NaCs3HBr5 (P6_3/m, hexagonal); DFT-HSE06; computed band gap 5.5 eV
YTe7 (Pm-3m, cubic); DFT-r2SCAN; lowest Γ-point optical vibrational wavenumber 29 cm⁻¹; frequency of the highest optical mode at q = 0 neglecting LO–TO splitting 146 cm⁻¹
Bi5Cd2Li5 (P4mm, tetragonal); r²SCAN+rVV10; magnetic moment 0.0 Bohr magnetons per atom
C15 Zn2Hf (Fd-3m, cubic); r²SCAN+rVV10; ΔHf -0.3 eV/atom
BeZrC (P-6m2, hexagonal); DFT-r2SCAN; r2SCAN resistivity of a square wire of width 8 nm at room temperature 46.0 micro-ohm cm
LaTlSe4 (P4/n, tetragonal), temperature: 300; Boltzmann equation in PET-MAD, on a structure that the potential relaxed and DFT didn't; wave-like tunneling fraction of κL at room temperature from the Boltzmann transport equation with a machine learning potential 18 %; relative contribution of four-phonon processes to the scattering of heat-carrying modes at room temperature, from the Boltzmann transport equation with a machine-learned potential 13 %; phonon mean free path at 50% cumulative lattice thermal conductivity at room temperature (BTE, machine-learning potential) 8.6 nm
Zr2SiAsTe2 (P-4m2, tetragonal); DFT-PBEsol; ρ(300 K) 18 micro-ohm cm
AcNaPo2 (R-3m, rhombohedral), element: Na; DFT-r2SCAN; r2SCAN ω_min over optical modes at Γ and cell-doubling modes 21 cm⁻¹